B2GP-PLYP-D3(BJ)//ωB97X-D3(BJ) run on gaseous SiCpF3, name: (cyclopentadienyl)trifluorosilane (remark: not checked against measurements) finished: vertical ionization potential = 9.04 eV, ionization energy (adiabatic) = 8.68 eV
DFT-r2SCAN run on ordered Hf0.5Zr0.5O2 in Cmmm, titanium at the zirconium position (remark: the spin is unsure) finished: μ_Ti in the PAW sphere at defect charge state q = -2 = 1.44 μ_B
r²SCAN-D4//ωB97X-D3(BJ) run on gas-phase dissociative ionization e⁻ + HfCl2(NMe2)2 → HfCl2(NMe2)⁺ + NMe2 + 2 e⁻ (remark: not checked against measurements) finished: thermochemical reaction threshold ΔE(0 K) = 10.76 eV
harmonic transition-state theory on RPBE//rev-vdW-DF2 run on AlH2Cl(ads) → AlH2(ads) + Cl(ads) on the W(110) surface (remark: the barrier may be far too high, as the path may not begin at the reactant's lowest pose) finished: log₁₀ of the forward rate constant kf (s⁻¹) at 200 °C = 1.9, log₁₀ of the forward rate constant kf (s⁻¹) at 300 °C = 3.7, log₁₀ of the forward rate constant kf (s⁻¹) at 400 °C = 5.0, lg(k_rev/s⁻¹) at 300 °C, site-normalised, unit coverages = 6.8, base-10 logarithm of the reactive sticking coefficient at 300 °C = 0.0
r²SCAN with semicore states run on amorphous In-Ga-Zn oxide (In:Ga:Zn = 1:2:1), O atom (bonded to 3 Ga at 1.89 to 1.98 Å), defect-free, quenched sample 3 (remark: such values missed their lab check; a learned potential made the glass) finished: ¹⁷O NMR quadrupolar coupling parameter C_Q = 4.48 MHz
RPBE//rev-vdW-DF2 run on the reaction CH2NC* → CHNC* + H* on Ru(0001) (remark: not checked against measurements) finished: reaction energy for separately adsorbed reactants and products = 0.12 eV
PBEsol on r²SCAN+rVV10 geometries run on free-standing rock-salt (Fm-3m) AlN(100) slab with 5 cation layers, unpassivated (remark: not checked against measurements) finished: surface energy γ (mean of both faces) = 1.51 J/m^2, E − E_bulk(wurtzite, P63mc) = 513.8 meV per cation, energy of the crystal that it was cut from relative to the bulk wurtzite (P63mc) phase = 207.2 meV per cation, vacuum-level difference ΔE_vac between the two sides (absolute value) = 0.00 eV
harmonic transition-state theory on optB88-vdW//rev-vdW-DF2 run on the reaction SiCl3N(CH3)2* → N(CH3)2* + SiCl3* on Si-terminated hexagonal MoSi2(10-11) (remark: the same calculation in rev-vdW-DF2 missed its lab check on barriers) finished: log₁₀ of the forward rate constant kf (s⁻¹) at 200 °C = -1.0, log₁₀ of the forward rate constant kf (s⁻¹) at 300 °C = 1.1, log₁₀ of the forward rate constant kf (s⁻¹) at 400 °C = 2.6, lg(k_rev/s⁻¹) at 300 °C, site-normalised, unit coverages = -1.7, base-10 logarithm of the reactive sticking coefficient at 300 °C = -9.7
CCSD(T)//ωB97X-D3(BJ) run on the gas-phase dissociative ionization e⁻ + (CF3)2C=CH2 → CF3C(CF2)CH2⁺ + F + 2 e⁻, parent molecule: hexafluoroisobutene finished: thermochemical reaction threshold ΔE(0 K) = 13.08 eV
HSE06-D3//r²SCAN+rVV10 run on tBuNH2 adsorbed on bare Si(100), with buckled dimers (p(2×2)), molecular adsorption, coverage 0.85 nm⁻² (remark: the same calculation in r2SCAN+rVV10 missed its lab check) finished: adsorption energy E_ads (negative = exothermic) = -2.00 eV
r²SCAN+rVV10 run on a-Al2O3 (7.2 OH/nm²), surface O atom (bonded to 2 Al, and to Ti of the adsorbate; 1.8 Å below the adsorbate-free surface's top heavy atom) beside intact adsorbed TiBr4, adsorbate coverage of 0.90 per nm² (remark: one small patch, and a learned potential made the glass; the surface is metastable, as it has a lower form; partly dissociated, with a bond stretched by over 18%; a bond of the surface opens) finished: smallest bonded O–Al distance = 1.85 angstrom, max. O-Al bond distance = 1.88 angstrom, r(O_surf–Ti_ads) = 2.04 angstrom
DFT-r2SCAN run on baddeleyite-type hafnium dioxide, rhenium at the hafnium position, total magnetic moment 1 μB for q = -2 and 0 μB for q = -3, metastable configuration at q = -2 (remark: one charge is never the lowest (negative U); such values missed their lab check) finished: ΔE_rel at q = -2, initial geometry q = -3 = 0.80 eV, mean number of phonons emitted (Huang–Rhys factor) on relaxing in charge state -2 from the charge -3 geometry = 20, ħΩ (charge -2, -2/-3 configuration coordinate) = 30 meV, ΔE_rel at q = -3, initial geometry q = -2 = 0.74 eV, mean number of phonons emitted (Huang–Rhys factor) on relaxing in charge state -3 from the charge -2 geometry = 19, ħΩ (charge -3, -2/-3 configuration coordinate) = 30 meV
r²SCAN+rVV10 run on a 5-atom W cluster on TiN(111), with a full layer of F in the places of the next N, lowest form found, unreacted with the surface (remark: this method missed its lab check; a larger cell may hold a lower, longer shape; rests on an intact structure that is metastable against reacting with the surface; an idealized termination) finished: −E_form per atom of the adsorbed cluster, relative to isolated adatoms (positive = stable) = 3.98 eV, detachment energy of one atom to an isolated adatom = 6.01 eV, E_form per atom (vs. bulk metal) = 4.14 eV, average binding energy per atom of the supported cluster, free-atom reference (positive = bound) = 4.21 eV, dissociation energy into adsorbed 3-atom and 2-atom clusters = 7.47 eV
HSE06 on r²SCAN geometries run on Ga-Zn-O in the amorphous phase (Ga:Zn at. ratio 1:5), Zn atom (bonded to 4 O; 2.81 Å from the defect) at interstitial H (charge +1; as a hydroxyl; nearest metals Zn at 2.4 Å, Zn at 2.4 Å, Zn at 2.6 Å, Zn at 2.8 Å and Zn at 2.8 Å) (remark: such values missed their lab check; a learned potential made the glass; includes a lasting rearrangement of the glass) finished: nuclear quadrupole coupling constant C_Q of ⁶⁷Zn = -23.8 MHz
DFT-HSE06 run on sinoite (disilicon dinitride oxide), ruthenium at an interstitial site (remark: a lower state may be missing; less sure for a partly filled d or f shell; the host's gap may be too narrow; this method missed its lab check) finished: (-/2-) thermodynamic transition level above the valence band edge = 4.33 eV, (-/2-) thermodynamic transition level below the conduction band edge = 2.27 eV
r²SCAN with semicore states run on amorphous oxide with a metal composition of In:Ga:Zn = 4:2:3, Zn atom (bonded to 4 O at 1.89 to 2.02 Å), defect-free quenched configuration #4 (remark: such values missed their lab check; a learned potential made the glass) finished: nuclear quadrupole coupling constant C_Q of ⁶⁷Zn = -19.4 MHz
LDA on r²SCAN+rVV10 geometries run on M-phase (P21/c) HfO2 (-111) film with 6 layers of metal ions and vacuum on both sides, no surface passivation, Mg incorporated on Hf sites of the uppermost cation layer, 1 per 44 Å² cell along with 1 oxygen vacancy (remark: not checked against measurements) finished: solution energy (taking up rock-salt MgO and giving off monoclinic HfO2) = 0.293 eV per Mg, change in the vacuum level difference across the slab relative to the undoped slab (surface closer to the dopants minus surface farther away) = -0.29 eV
PBE0-D3(BJ) run on gaseous BEt3 finished: interatomic distance between the central boron atom and the carbon atom of the ligand = 1.572 angstrom, intrinsic atomic orbital charge on the central B = 0.37 e, net atomic charge of the central boron atom by Bader partitioning = 1.99 e
r²SCAN+rVV10 with HSE06 band edges run on GeAsSe in Pnna, interstitial Ni (remark: a lower state may be missing; a further charge may be stable) finished: lowest stable defect charge state = 0.00 e
rev-vdW-DF2 run on Sc(CH3)I2* dissociation into ScI2* and CH3* on the Al/Sc-terminated Al3Sc(111) surface finished: scandium-carbon distance in the activated complex (bond being broken) = 2.71 angstrom, magnitude of the imaginary frequency at the transition state in the rigid-slab approximation = 145 cm⁻¹, Bader charge on the adsorbate in the transition state (net) = -0.53 e, ZPE difference between transition state and initial state = -0.02 eV
r²SCAN+rVV10 run on tetragonal P42/nmc Hf0.5Zr0.5O2 with La and Nb substituting 12.5% and 12.5% of the cations, respectively, fully relaxed, single Hf12Zr12La4Nb4O64 SQS finished: effective coordination number of La = 7.9, mean La bond length = 2.426 angstrom, effective coordination number of Hf = 6.7, mean Hf bond length = 2.148 angstrom, effective coordination number of Zr = 6.5, mean Zr bond length = 2.150 angstrom
r²SCAN+rVV10 run on SiO2(0001) (α-quartz, initially bare, Si-O-Si terminated) after O → 2 F substitution at 1.4 sites/nm², 1.44 nm^2 surface supercell (remark: from a provisional projection) finished: arithmetic mean of the F-Si ICOHP over added F atoms bonded to 1 Si = -9.15 eV, mean BO(F–Si) by ICOBI, added F bonded to 1 Si = 0.68
PBE0-D3(BJ)//ωB97X-D3(BJ) run on gas-phase dissociative ionization e⁻ + SiCl2(NMe3) → SiCl(NMe3)⁺ + Cl + 2 e⁻ (remark: not checked against measurements) finished: thermochemical reaction threshold ΔE(0 K) = 10.30 eV
r²SCAN on r²SCAN+rVV10 geometries run on clean Ge(100)-p(2×2) with buckled dimers, Cl atom (bonded to Ge of the surface) of the adsorbed product of the step HfCl4 → HfCl3* + Cl*, adsorbate coverage of 0.78 per nm² (remark: the product may have lower forms) finished: ground-state QTAIM charge of Cl = -0.57 e, Bader charge on Cl in the core-hole state, including the charge of the hole = 0.07 e, adsorbate's uptake of Bader electrons in response to core ionisation (overstates the charge transfer) = 0.29
ωB97M-V/SMD//B3LYP-D4 run on aqueous cleavage of the B-O bond of B(OH)2-OSi(OH)3 (a cluster model of borosilicate glass) by water (helped by NH4⁺), explicit solvation by 3 further H2O, 1 mol dm⁻³ etchant, by an associative mechanism (remark: this method missed its lab check) finished: relative Gibbs energy of the pre-reactive complex (25 °C, separated reactants as zero) = 19.9 kJ/mol, relative Gibbs energy of TS1 (B-O formation, 25 °C, separated reactants taken as zero) = 45.8 kJ/mol, ΔG for forming the first intermediate, an adduct, from the separate reactants at 25 °C = 41.4 kJ/mol, Gibbs free energy of the second intermediate (adduct) relative to the separated reactants at 25 °C = 55.4 kJ/mol, Gibbs free energy change from the isolated reactants to the third transition state (coupled B-O cleavage and H transfer) at 25 °C = 65.8 kJ/mol, ΔG of the product complex vs. separated reactants (25 °C) = 20.4 kJ/mol
rev-vdW-DF2 run on O* + NH2* → OH* + NH* on Ru/Si-terminated CsCl-type RuSi(110) (remark: this method missed its lab check; a lower minimum lies just before the saddle) finished: activation energy relative to the separately adsorbed reactants = 0.70 eV
RPBE//rev-vdW-DF2 run on the reaction Rh(CH2CHCH2)3* → Rh(CH2CHCH2)2* + CH2CHCH2* on Rh(111) precovered with 5.1 O per nm², 1.57 nm² cell (remark: only an estimate, as no saddle converged; the reactant is unbound in this method, so this means little) finished: energy barrier for the surface reaction from the adsorbed initial state = 0.71 eV
r²SCAN-D4//ωB97X-D3(BJ) run on gaseous Mo(MeCp)2, name: bis(methylcyclopentadienyl)molybdenum finished: vertical ionization potential = 5.79 eV, ionization energy (adiabatic) = 5.68 eV
r²SCAN+rVV10 run on (100)-oriented Si0.5Ge0.5 with a 2×1 surface whose dimer atoms each carry one H, etch step (*Ge)2(*SiH)GeH + F(g) → (*Ge)2(*SiH)Ge• + HF(g) (F• taking H), supercell cross-section 1.22 nm² (remark: its k-points omit Γ, so the gap may be too wide; one random arrangement of the alloy) finished: calculated thin-slab energy gap before the reaction step, taking surface states into account = 1.68 eV, calculated Eg (thin slab with surface states, after the step, any gaseous product desorbed) = 0.89 eV
DFT-PBEsol run on (Al, Y)-codoped ZrO2 in the antipolar Pbca structure (6.25% and 6.25% cation substitution, respectively, with compensating vacancies at 3.12% of O sites), fully relaxed, single Zr28Al2Y2O62 SQS (remark: not checked against measurements; a more distorted form of the stress-free polar phase is lower) finished: energy relative to the polar orthorhombic Pca2_1 phase = -17.4 meV per formula unit
rev-vdW-DF2//r²SCAN+rVV10 run on NF3 on an isolated h-BN monolayer (no support), molecular adsorption, coverage 0.74 nm⁻² (remark: not checked against measurements) finished: adsorption energy E_ads (negative = exothermic) = -0.15 eV
RPBE//rev-vdW-DF2 run on C2H5(ads) → CH3CH(ads) + H(ads) on Al-terminated Al3Ti(110) finished: energy barrier for the surface reaction from the adsorbed initial state = 1.39 eV